Calculated properties

## V4MoAl (P4/mmm)
r²SCAN results
Fermi-level density of states: 0.50 per eV per atom